Calculated properties

Task: estimate the a model fitted to full electron-phonon transport (PBEsol, on bands fitted to HSE06's, with spin-orbit coupling) result for InSbSe3 in Pnma.
Answer: peak power factor with electrons 9 μW/(cm K²)

Q: What does r2SCAN+rVV10 give for the Zn₄SbAsI₂(0 0 1) surface in I4̄2m (remark: may be polar)?
A: The surface energy is 0.79 J/m2.

Q: What does DFT-PBEsol give for CsCl-type RuSi?
A: The phonon-limited resistivity at 300 K is 4.2 μΩ cm.

Q: What does DFT (r2SCAN) give for CoGaV₃Se₈ in R3m (remark: without scattering by spins)?
A: The lattice thermal conductivity along a at 300 K by the Boltzmann equation in r2SCAN is 6.06 W/(m K), the lattice thermal conductivity along b at 300 K by the Boltzmann equation in r2SCAN is 6.06 W/(m K), the lattice thermal conductivity along c at 300 K by the Boltzmann equation in r2SCAN is 4.36 W/(m K), the mean lattice thermal conductivity with one isotope of each element at 300 K by the Boltzmann equation in r2SCAN is 5.55 W/(m K) and the lattice thermal conductivity in its best direction at 300 K by the Boltzmann equation in r2SCAN is 6.06 W/(m K).

Q: What does DFT (r2SCAN) give for Sc6In2O in Fm-3m?
A: The formation energy is -1.04 eV/atom.

Q: What does Boltzmann equation in PET-OMat, on a structure that the potential relaxed and DFT didn't give for Na₂PbNiO₄ in I2₁2₁2₁ (temperature: 300)?
A: The mean lattice thermal conductivity at 300 K by the Boltzmann equation in a learned potential is 2.96 W/(m K), the mean lattice thermal conductivity with one isotope of each element at 300 K by the Boltzmann equation in a learned potential is 2.96 W/(m K), the mean width of the phonons, as a share of their frequency, at 300 K by the Boltzmann equation in a learned potential is 2.88 %, the share of the heat-carrying phonons' scattering that is by four-phonon collisions at 300 K by the Boltzmann equation in a learned potential is 3.5 % and the free path beyond which half of the heat is carried at 300 K by the Boltzmann equation in a learned potential is 45.4 nm.

Task: estimate the DFT (r2SCAN) result for Pb₂TiO₄ in P4₂/mbc.
Answer: net magnetic moment 0.00 μB/atom

Q: What does Boltzmann equation in the hybrid HSE06 give for Na₂AgAuO₄ in P2/m (temperature: 300)?
A: The mean lattice thermal conductivity at 300 K by the Boltzmann equation in HSE06 is 12.44 W/(m K), the lattice thermal conductivity in HSE06 at 300 K in the worst direction is 2.50 W/(m K), the ratio of the lattice thermal conductivity in HSE06 at 300 K in the best direction to that in the worst is 12.2, the mean width of the phonons, as a share of their frequency, in HSE06 at 300 K is 2.8 % and the share of the lattice thermal conductivity that is tunnelling between modes at 300 K by the Boltzmann equation in HSE06 is 2.43 %.